Calculated properties

crystal  symmetry  system  theory  remark  orientationally averaged effective hole mass (harmonic average) [m₀]
ordered NaTa0.5Nb0.5O3  Fm-3m, No. 225  -  DFT (PBE)  doubtful  1.655
ordered SnS0.5Se1.5  P21/m, No. 11  two-dimensional structure, 1L  r2SCAN+D3(BJ)  -  0.410
BiPTa2O4S4  Cm, No. 8  two-dimensional structure, 2-layer-thick film  PBE+D3(BJ)  -  3.137
ordered Sn0.5Si0.25Ge0.25O2  Immm, No. 71  -  DFT (PBE)  -  1.381